{"formula": "silicon (001) (clean, 2x1 reconstruction)", "case": "band of the Si-As stretch of AsH2 bonded to Si (mixed with the motion of the slab's own bonds; one mode per cell) at the reacting site after the step AsH3(g) → AsH2* + H* (at the two atoms of one dimer (bare Si and bare Sn)), cell covering 2.4 square nanometres", "xc": "rev-vdW-DF2", "remark": "the product may have lower forms; less sure, as it couples to atoms that were held", "harmonic wavenumber [cm-1]": 381}
{"formula": "α-cristobalite SiO2(101) with 4.9 single silanols per nm²", "case": "band of the bend of OH bonded to Si (mixed with the Si-O stretch of OH bonded to Si; motion of the slab's own bonds; 2 modes per cell) at the reacting site before the step O-H* + SiPh(OMe)3 → O-SiPh(OMe)2* + MeOH, 1.6 nm² cell", "xc": "r²SCAN+rVV10", "remark": "such values missed their lab check in r2SCAN+rVV10", "harmonic wavenumber (intensity-weighted mean) [cm-1]": 984}
{"formula": "cubic Y2O3", "sg": "Ia-3", "case": "Si on Y's site next to interstitial H, charge +2, C1 symmetry, local vibrational mode: the 2nd highest of 7, a bend or wag of H across its bond to O", "xc": "HSE06 at r²SCAN's lattice", "harmonic wavenumber [cm-1]": 981}
{"formula": "clean (111) surface of rhodium", "case": "band of the bend of CH bonded to two C and Ru (the 5th highest in wavenumber of 6 such; 2 modes per cell) at the reacting site after the step RuCp2 → Ru(C5H5)* + C5H5*, cell covering 1.0 square nanometres", "xc": "rev-vdW-DF2", "remark": "such values missed their lab check in r2SCAN+rVV10; the product may have lower forms", "harmonic wavenumber (intensity-weighted mean) [cm-1]": 855}
{"formula": "2H-tungsten(IV) selenide", "case": "molybdenum-phosphorus pair (Mo_W–P_Se), 2H polytype, at the measured lattice, charge 0, Cs symmetry, local vibrational mode: the 2nd highest of 3, mainly a stretch of W-P", "xc": "DFT (r2SCAN)", "harmonic wavenumber [cm-1]": 361}
{"formula": "clean (111) surface of iridium", "case": "loss peak (mostly the symmetric C-H stretch of CH3 bonded to Al and Ir) in the infrared difference spectrum (after less before, reacting groups only, field normal to the surface, 20 cm-1 line width) of the step Cl* + AlMe2* → AlMe2Cl (earlier: AlMe2Cl monomer dissociates at its bond to Cl), cell covering 1.0 square nanometres", "xc": "r²SCAN+rVV10", "remark": "such values missed their lab check in r2SCAN+rVV10; the product may have lower forms", "harmonic wavenumber [cm-1]": 2943}
{"formula": "(0001) face of beta-Si3N4 carrying 6.0 NH2 sites and 6.0 NH sites per nm²", "case": "band of the torsion of NH2 bonded to Hf (mixed with the wag of NH2 bonded to Hf; one mode per cell) at the reacting site before the step N-HfCl(NH2)2* + NH3 → N-Hf(NH2)3* + HCl (earlier: HfCl4 binds at N-H and loses Cl as HCl, then NH3 replaces the grafted group's Cl with NH2, releasing HCl (twice)), cell covering 1.5 square nanometres", "xc": "rev-vdW-DF2", "remark": "such values missed their lab check in r2SCAN+rVV10; less sure, as it couples to atoms that were held", "harmonic wavenumber [cm-1]": 470}
{"formula": "C", "sg": "Fd-3m", "case": "interstitial N, charge 0, C2v symmetry, local vibrational mode: the highest of 2, mainly a stretch of C-N", "xc": "RPBE at r²SCAN's lattice", "harmonic wavenumber [cm-1]": 1850}
{"formula": "clean (110) surface of molybdenum", "case": "band of the Al-C stretch of CH3 bonded to Al and Mo (mixed with the Mo-C stretch of CH3 bonded to Al and Mo; one mode per cell) at the reacting site after the step AlHMe2 → AlMe2* + H*, cell covering 1.1 square nanometres", "xc": "r²SCAN+rVV10", "remark": "such values missed their lab check in r2SCAN+rVV10; the product may have lower forms", "harmonic wavenumber [cm-1]": 467, "harmonic wavenumber with D in place of H [cm-1]": 440}
{"formula": "hydroxylated monoclinic ZrO2(-111), with 4.5 bridging OH per nm²", "case": "band of the O-H stretch of OH bonded to Hf and two Zr (one mode per cell) at the reacting site before the step O-HfCl3* + H2O → O-HfCl2(OH)* + HCl (earlier: HfCl4 binds at O-H and loses Cl as HCl), 1.3 nm² cell", "xc": "r²SCAN+rVV10", "remark": "such values missed their lab check in r2SCAN+rVV10", "harmonic wavenumber [cm-1]": 3721, "anharmonic wavenumber (Morse estimate) [cm-1]": 3534, "harmonic wavenumber with D in place of H [cm-1]": 2707}
{"formula": "hydroxylated monoclinic HfO2(-111) slab carrying 2.3 bridging and 2.3 terminal OH groups per square nanometer", "case": "band of the O-H stretch of hydrogen-bonded OH bonded to two Hf (one mode per cell) at the reacting site after the step O-H* + ZrCl4 → O-ZrCl3* + HCl, cell covering 1.3 square nanometres", "xc": "r²SCAN+rVV10", "remark": "such values missed their lab check in r2SCAN+rVV10; the product may have lower forms", "harmonic wavenumber [cm-1]": 3073, "harmonic wavenumber with D in place of H [cm-1]": 2241}
{"formula": "2H-MoS2", "sg": "P63/mmc", "case": "C on S's site next to N on S's site, 2H polytype, at the measured lattice, charge -1, C3v symmetry, local vibrational mode: the 2nd highest of 4, shared by the defect's C and N", "xc": "hybrid DFT (HSE06)", "harmonic wavenumber [cm-1]": 795}